{"formula": "orthorhombic La4Pt3Ag", "sg": "#25", "case": "Zn(Ag), 1 in 4", "xc": "PET-MAD-S 1.6 (machine-learned potential)", "substitution energy E_sub [eV]": -0.21}
{"formula": "hexagonal Ti5Sn3", "sg": "#193", "case": "Bi(Sn), 1 in 12", "xc": "DFT-r2SCAN", "substitution energy E_sub [eV]": 0.61}
{"formula": "LaGa6Al", "sg": "P4/mmm", "case": "Sn substituting for Ga (next to 2 Al and 3 Ga), 1 in 24", "xc": "WC", "remark": "doubtful: it includes the strain energy of another functional's geometry", "substitution energy E_sub [eV]": 0.50}
{"formula": "orthorhombic lead(IV) oxide", "sg": "#62", "case": "Ir(Pb), 1 in 8", "xc": "OFR2", "remark": "doubtful: it includes the strain energy of another functional's geometry", "substitution energy E_sub [eV]": 0.28}
{"formula": "Ti5S4", "sg": "I4/m", "case": "N substituting for S, 1 in 12", "xc": "DFT (LDA)", "remark": "doubtful: it includes the strain energy of another functional's geometry", "substitution energy E_sub [eV]": 0.76}
{"formula": "trigonal Ba3Zr2PbO9", "sg": "#164", "case": "Sc(Zr), 1 in 6", "xc": "DFT-r2SCAN", "substitution energy E_sub [eV]": 2.80}
{"formula": "trigonal MgH6Cu3O6Cl2", "sg": "#164", "case": "F(O), 1 in 18", "xc": "DFT-r2SCAN", "substitution energy E_sub [eV]": -0.02}
{"formula": "hexagonal magnesium boron nitride", "case": "Cr(Mg) (4-fold site), 1 in 18", "xc": "DFT-r2SCAN", "substitution energy E_sub [eV]": 2.34}
{"formula": "rhombohedral MgZn6S7", "sg": "#160", "case": "N(S) (site 7 of 7), 1 in 21", "xc": "PET-OMat-S+D3(BJ) (machine-learned potential)", "substitution energy E_sub [eV]": 2.30}
{"formula": "zinc-blende ZnS", "sg": "#216", "case": "W(Zn), 1 in 16", "xc": "vdW-DF", "substitution energy E_sub [eV]": 4.49}
{"formula": "YB6", "sg": "Pm-3m", "case": "Pd substituting for Y, 1 in 4", "xc": "optB88-vdW", "remark": "doubtful: it includes the strain energy of another functional's geometry", "substitution energy E_sub [eV]": 3.82}
{"formula": "monoclinic hafnium tritelluride", "sg": "#11", "case": "Nb(Hf), 1 in 8", "xc": "HSE06+D3(BJ)", "remark": "doubtful", "substitution energy E_sub [eV]": 1.19}
{"formula": "rhombohedral palladium monotelluride", "sg": "#166", "case": "Se(Te), 1 in 14", "xc": "r²SCAN+rVV10", "substitution energy E_sub [eV]": 0.14}
{"formula": "HfV6Ge6", "sg": "P6/mmm", "case": "Mo substituting for V, 1 in 18", "xc": "rMS-RPBEl", "remark": "doubtful: it includes the strain energy of another functional's geometry", "substitution energy E_sub [eV]": 0.56}
{"formula": "monoclinic Ba2LaCu5S6", "sg": "#12", "case": "N(S) (3-fold site), 1 in 12", "xc": "DFT-HSE06", "remark": "doubtful: it includes the strain energy of another functional's geometry", "substitution energy E_sub [eV]": 3.77}
{"formula": "pyrite-type platinum pernitride", "case": "Sc(Pt), 1 in 8", "xc": "DFT-HSE06", "remark": "doubtful: it includes the strain energy of another functional's geometry", "substitution energy E_sub [eV]": -2.08}